{"compound": "Ni3In2Ge", "space_group": "P6/mmm, #191", "method": "HSE06 hybrid DFT", "heat of formation [eV per atom]": -0.2}
{"compound": "IrRh2Pt", "space_group": "I-4m2, #119", "method": "SevenNet-l3i5 (machine-learned potential)", "heat of formation [eV per atom]": 0.0}
{"compound": "Pd10ZnHg", "space_group": "C2/m, #12", "method": "HSE06 hybrid DFT", "heat of formation [eV per atom]": -0.3}
{"compound": "Fe2Co3Ge", "space_group": "P-3m1, #164", "method": "rev-vdW-DF2", "remark": "doubtful: it includes the strain energy of another functional's geometry", "heat of formation [eV per atom]": -0.1}
{"compound": "Ir3Si", "space_group": "I4/mcm", "method": "r2SCAN meta-GGA", "remark": "doubtful: it includes the strain energy of another functional's geometry", "heat of formation [eV per atom]": -0.4, "experiment": "formation enthalpy = -36.7 kcal/mol (298 K)"}
{"compound": "Al3RhGa2", "space_group": "Immm, #71", "method": "optB86b-vdW", "remark": "doubtful: it includes the strain energy of another functional's geometry", "heat of formation [eV per atom]": -0.3}
{"compound": "Mg2ScPb", "space_group": "P4/mmm, #123", "method": "r2SCAN meta-GGA", "heat of formation [eV per atom]": -0.3}
{"compound": "ScCu3Al2O6", "space_group": "P-3m1, #164", "method": "r2SCAN meta-GGA", "heat of formation [eV per atom]": -2.3}
{"compound": "SnGe2SiO8", "space_group": "Immm", "method": "TPSS", "remark": "doubtful: it includes the strain energy of another functional's geometry", "heat of formation [eV per atom]": -1.9}
{"compound": "HfSnS2Te2", "space_group": "P3m1, #156", "method": "r2SCAN+D3(BJ)", "heat of formation [eV per atom]": -0.8}
{"compound": "YZr3Co6Al2", "space_group": "R3m, #160", "method": "GGA-PBEsol", "heat of formation [eV per atom]": -0.4}
{"compound": "Sc6InBi2S3", "space_group": "C2/m", "method": "r2SCAN meta-GGA", "heat of formation [eV per atom]": -1.4}